Computed values

Calculations on an As dangling bond (backed by one Al, one Ga and one In) with added NH2 near the interface of Al2O3 on As-terminated In0.5Ga0.5As(001) (interface 2: In$_{0.5}$Ga$_{0.5}$As(001)/Al$_2$O$_3$, lower In$_{0.5}$Ga$_{0.5}$As face, As termination, 0.8 Å into In$_{0.5}$Ga$_{0.5}$As) with r2SCAN meta-GGA (remark: one site in one model; the passivant also bonds to other atoms; this method missed its lab check) yield a bond length N-H (q = 0) of 1.023 Å, a harmonic N-H stretch frequency at charge 0 of 3352 1/cm, a fundamental N-H stretch frequency (anharmonic), charge state 0 of 3160 1/cm, a harmonic N-D stretch wavenumber at charge state 0 of 2449 1/cm and an anharmonic N-deuterium stretching vibrational frequency in the 0 charge state of 2347 1/cm.
Calculations on an O vacancy close to the o-HfO$_2$(100)/a-SiO$_2$ heterointerface (1.8 Å into the orthorhombic HfO2 from interface 2, at a site bonded to 3 Hf, Fermi level at the VBM of orthorhombic HfO2, against O2 molecules) with HSE06 hybrid DFT (remark: one site in one model; not checked against measurements) yield a formation energy of the defect with charge q = -2 of 16.86 eV.
Calculations on a surface Rh atom (bonded to H and 9 Rh, and to C of the adsorbate; 0.1 Å above the adsorbate-free surface's top heavy atom) beside the adsorbed product of the step OMe* → O* + CH3* (earlier: OMe is adsorbed alone) on uncovered (111) face of rhodium (coverage = 1.01/nm2) with RPBE ΔSCF on r2SCAN+rVV10 geometries (remark: the product may have lower forms) yield a Rh 3d5/2 core-level binding energy (CLBE, Fermi-level reference, aligned to one measured peak) of 306.91 eV and a XPS chemical shift of Rh 3d5/2 from the substrate component of -0.31 eV.
Calculations on the reaction MoOCl4* → MoOCl3* + Cl* on Si-terminated tetragonal MoSi2(112) precovered with 6.5 CH3 per nm² (1.24 nm² cell) with harmonic transition-state theory on optB88-vdW//rev-vdW-DF2 (remark: the same calculation in rev-vdW-DF2 missed its lab check on clean surfaces' barriers; the layer has a lower arrangement that the search missed; the barrier may be too high, as the path starts above the reactants' lowest state; the surface itself rearranges; the layer rearranges into a higher form than its reference, and a lower one may exist; may include a further rebuilding of the surface; any barrier to entering the layer is left out; may be too fast, as any rise to the separated fragments isn't counted) yield a log10 γ (reaction probability per gas-phase collision with the surface, no blocking by the layer, 300 °C) of 0.0.
Calculations on a Zn atom (bonded to 4 O; 3.28 Å from the defect) at interstitial H (charge +1; as a hydroxyl; nearest metals Ga at 2.4 Å, Ga at 2.6 Å, In at 2.8 Å, In at 3.1 Å and Zn at 3.3 Å) in a-InGaZnO$_4$ (low density, 5.24 g/cc) with LAK on r2SCAN geometries (remark: such values missed their lab check; a learned potential made the glass; includes a lasting rearrangement of the glass; the sign means little, as η is near 1) yield a ⁶⁷Zn quadrupole coupling constant (C_Q) of -36.3 MHz.
With r2SCAN with half a core hole, we obtain for an O atom (neighbours Ga at 1.85 Å (which has 4 O), Zn at 2.01 Å (3 O), Zn at 2.07 Å (5 O), Ga at 2.13 Å (5 O); 2.76 Å from the defect) at an O vacancy (charge 0; the missing O was bonded to 1 Ga and 3 Zn; nearest metals Zn at 1.7 Å, Zn at 1.7 Å, Zn at 1.9 Å, Ga at 2.1 Å and Ga at 3.3 Å) in amorphous In-Ga-Zn oxide (In:Ga:Zn = 1:3:6) (1 eV broadening, energy scale calibrated to ZnO's measured peak) (remark: not checked against measurements; a learned potential made the glass) a σ$_{peak}$ (O K-edge absorption, 1st of 3 peaks) of 0.96 Mb, a σ$_{abs}$ at O K-edge peak 2 of 3 of 1.25 Mb and a σ$_{peak}$ (O K-edge XAS, peak 3 of 3) of 0.42 Mb.
With r2SCAN ΔSCF, we obtain for a Zn atom (neighbours O at 1.90, 1.94 and 1.99 Å; H at 1.73 Å; nearest metal Ga at 2.63 Å; 1.73 Å from the defect) at an O vacancy with one H 2.8 Å away (charge -1; as H on metal; the missing O was bonded to 2 Ga and 1 Zn; the metals nearest to the vacant site are Ga at 1.5 Å, Ga at 1.5 Å, Zn at 2.6 Å, Ga at 3.5 Å and Zn at 3.5 Å) in amorphous gallium-zinc oxide (2:1 Ga:Zn) (remark: not checked against measurements; a learned potential made the glass; metals trap two of the electrons; without the cell's charged background, about 0.2 eV higher per unit of positive charge) a Zn 2p XPS binding energy shift vs. the mean over Zn atoms in the defect-free film of -0.42 eV.
With r2SCAN+rVV10 with HSE06 band edges, we obtain for K at the Mo position in 3R-molybdenum disulfide (R3m, rhombohedral) (remark: a charge may not be stable; a further charge may be stable) a lowest stable charge state of -3 e.
With G0W0@ωB97X-D3(BJ)//ωB97X-D3(BJ), we obtain for gaseous GeFCl2 (name: dichlorofluorogermyl radical) (remark: not checked against measurements) a negative of the energy of occupied level 13 relative to vacuum, counted from the highest, degenerate levels grouped of 18.5 eV, a negative of the energy of occupied level 14 relative to vacuum, counted from the highest, degenerate levels grouped of 19.0 eV, a negative of the energy of occupied level 15 relative to vacuum, counted from the highest, degenerate levels grouped of 25.6 eV, a negative of the energy of occupied level 16 relative to vacuum, counted from the highest, degenerate levels grouped of 26.2 eV and a negative of the energy of occupied level 17 relative to vacuum, counted from the highest, degenerate levels grouped of 36.5 eV.
Calculations on 2H-WSe$_2$ (P63/mmc) with a substitutional Hf_W density of 6.7×10²⁰ cm⁻³ (4.17% of the W sublattice) (bulk layered structure, periodically repeated neutral impurities, r2SCAN+rVV10 lattice of the pure host, spin-orbit coupling not included) with LAK on r2SCAN+rVV10 geometries (remark: not checked against measurements; the sampled k-points may miss some valleys) yield a Fermi energy measured down from the top of the valence band in the dopant-free host with as many holes and a uniform neutralizing background of 0.406 eV.
Calculations on Ge on Si's site next to S on Si's site in diamond cubic Si (Fd-3m) (charge +1, spin 1/2, about C3v symmetry) with HSE06 hybrid DFT yield a total net spin on germanium atoms of 0.36 electrons, a total net spin on sulfur atoms of 0.06 electrons and a total net spin on silicon atoms of 0.58 electrons.
With r2SCAN+rVV10//rev-vdW-DF2, we obtain for MoCp(NO) adsorbed on Mo(111) (remark: the same calculation in rev-vdW-DF2 missed its lab check; some starts fell apart, so it may be short-lived) a ΔE$_f$ (vs. Mo(s), CH$_4$(g), NH$_3$(g), H$_2$O(g), H$_2$(g)) of 5.33 eV.
Calculations on a Ga atom (bonded to 4 O; 2.69 Å from the defect) at an O vacancy holding one H (charge -1; as H on metal; the missing O was bonded to 2 Ga and 1 Zn; nearest metals Ga at 1.5 Å, Ga at 1.5 Å, Zn at 2.1 Å, Zn at 3.5 Å and Zn at 3.6 Å) in a-InGaZnO (In:Ga:Zn = 1:4:1) with r2SCAN meta-GGA (remark: such values missed their lab check; a learned potential made the glass; metals trap two of the electrons, and in HSE06 such forms are almost never as stable as charge +1) yield a ⁷¹Ga QCC (C_Q) of 21.6 MHz and a η (EFG) of 0.56.
With r2SCAN meta-GGA, we obtain for a Ga atom (bonded to 4 O; 3.85 Å from the defect) at an O vacancy holding one H (charge -1; as H on metal; the missing O was bonded to 1 Ga and 2 Zn; nearest metals Zn at 1.4 Å, Ga at 1.6 Å, Zn at 2.3 Å, Zn at 3.2 Å and Zn at 3.3 Å) in amorphous Ga-Zn oxide (Ga:Zn = 1:2) (remark: such values missed their lab check; a learned potential made the glass; metals trap two of the electrons, and in HSE06 such forms are almost never as stable as charge +1) a ⁷¹Ga QCC (C_Q) of -11.0 MHz and a η (EFG) of 0.19.
Calculations on a Zn atom (bonded to 4 O; 3.94 Å from the defect) at an O vacancy holding one H (charge +1; as H on metal; the missing O was bonded to 1 Ga and 2 Zn; nearest metals Ga at 1.9 Å, Zn at 1.9 Å, Zn at 2.5 Å, Ga at 3.3 Å and Zn at 3.4 Å) in amorphous In-Ga-Zn oxide (In:Ga:Zn = 1:1:2) with r2SCAN meta-GGA (remark: not checked against measurements; a learned potential made the glass; without the cell's charged background, about 0.2 eV higher per unit of positive charge; with the core hole its sign may differ) yield an initial-state Zn 1s core-level binding energy shift relative to the Zn average in the defect-free film of -0.09 eV and a defect-induced initial-state shift in the Zn 1s binding energy of the same atom of -0.03 eV.
Calculations on a pair made of Ga at the Al position and Si at the Al position in theta-alumina (charge -1, C1 symmetry, atom: the defect's Si, with 4 O and 1 Ga as neighbours) with r2SCAN meta-GGA yield an Einstein wavenumber ν̃_E in the stiffest direction with the remaining atoms held fixed of 612 1/cm, an Einstein wavenumber along the intermediate principal axis (all other atoms fixed) of 494 1/cm and a single-atom vibrational frequency in the softest direction with all other atoms frozen of 467 1/cm.
With HSE06 hybrid DFT, we obtain for W at the Ge position in Ge$_4$Se$_3$S (P$\bar{1}$, triclinic) (ordered alloy, Wyckoff position 2i with 1 S and 2 Se neighbors at an average distance of 2.53 Å) a minimum W–S interatomic distance in charge state +1 of 2.43 Å, an off-center displacement of W (charge state +1) of 0.80 Å, a minimum W–S interatomic distance in charge state 0 of 2.45 Å, an off-center displacement of W (charge state 0) of 0.86 Å, a minimum W–S interatomic distance in charge state -1 of 2.45 Å and an off-center displacement of W (charge state -1) of 0.89 Å.
Calculations on V_O defect in the interface region of HfSiO$_4$ on Si(001) (HfSiO$_4$ on the top face of Si(001), site bonded to 2 Hf plus 1 Si in the amorphous HfSiO$_4$, 2.7 Å from interface 1) with HISS (remark: one site in one model; a metastable level in HSE06; includes a wider rearrangement of the stack; the same calculation in HSE06 missed its lab check) yield an E$_t$ − E$_v$ (+1/0), Si of 0.80 eV.
Calculations on the aqueous cleavage of the Si-N bond of SiF3-NHCH3 (a cluster model of SiCN) by H3PO4 (3 further explicit waters, etchant at 1 mol/L, associative path) with r2SCAN-D4/SMD//B3LYP-D4 (remark: this method missed its lab check) yield a ΔG$_{RC}$ relative to isolated reactants (T = 25 °C) of 24.2 kJ mol⁻¹, a Gibbs free energy of the first intermediate (adduct) relative to the separated reactants at 25 °C of 3.1 kJ mol⁻¹, a ΔG(TS2, 2 H transfers) vs. separated reactants at 25 °C of 4.9 kJ mol⁻¹, a ΔG(IM2) relative to isolated reactants (adduct, T = 25 °C) of -54.6 kJ mol⁻¹, a Gibbs free energy of TS3 (Si-O bond formation) relative to the separated reactants at 25 °C of -37.4 kJ mol⁻¹ and a relative free energy ΔG of the adduct INT3 at 25 °C with the separated reactants as reference of -70.2 kJ mol⁻¹.
Calculations on Si on Y's site in cubic Y2O3 (Ia-3) (on the Y site with 6 O neighbours at a mean 2.28 Å, net spin 0 μB at charge -1 and 1 μB at charge -2, in a metastable form at charge -2) with r2SCAN meta-GGA (remark: it has rearranged away from the named sites; one charge would lose its carrier to a band; such values missed their lab check) yield a reorganisation energy λ for q = -1, starting at the q = -2 equilibrium geometry of 1.20 eV, a Huang–Rhys S of the final charge state -1 after a vertical transition at the geometry of charge state -2 of 33, an effective phonon energy at charge -1, -1/-2 configuration coordinate of 32 meV and an effective phonon energy at charge -2, -1/-2 configuration coordinate of 30 meV.
Calculations on the reaction H2* → 2 H* on Co/Si-terminated CoSi(100) precovered with 13.7 Si per nm² (surface cell area 1.17 nm²) with r2SCAN+rVV10//rev-vdW-DF2 (remark: the same calculation in rev-vdW-DF2 missed its lab check on clean surfaces' barriers; the slab's lower magnetic state isn't used) yield a forward barrier E$_a$,fwd, referenced to the adsorbed reactant of 0.59 eV, a reverse reaction barrier with respect to separately adsorbed products of 1.63 eV and a transition-state energy relative to the gas-phase reactant of 0.54 eV.
With r2SCAN+rVV10//rev-vdW-DF2, we obtain for Ni(tmeda)Cl$_2$* + AlI$_2$* -> Ni(tmeda)Cl* + AlClI$_2$* on the Al-terminated (100) surface of NiAl (tmeda: tetramethylethylenediamine) (remark: this method puts whole depositions too far uphill; an adsorbate has partly split) a reaction energy at infinite separation of the adsorbed species of -0.26 eV.
With rev-vdW-DF2, we obtain for SiHCl2 adsorbed on Ni/Si-terminated NiSi(111) precovered with 6.9 Cl per nm² (1.16 nm² cell) a Bader charge on the adsorbate (net) of -0.15 e, a work function change upon adsorption, ΔΦ of -0.01 eV and a top harmonic vibrational frequency of the adsorbed species of 1432 1/cm.
With ωB97X-D3(BJ), we obtain for a reaction intermediate of W(CH$_3$)$_6$ + AlH$_3$ → WH(CH$_3$)$_5$ + AlH$_2$(CH$_3$) (ligand exchange, gas phase) (in the singlet state, with the new bonds and those yet to be cleaved) a ΔS(298 K, 1 bar) relative to separated reactants of -176.5 J/(mol K), a length of the extra tungsten-aluminum bond connecting the two reaction partners of 2.78 Å, a W-Al MBO (additional reactant–reactant bond) of 0.39, a length of the extra hydrogen-aluminum bond connecting the two reaction partners of 2.06 Å, a H-Al MBO (additional reactant–reactant bond) of 0.12 and a Hirshfeld charge of the first reactant fragment of 0.07 e.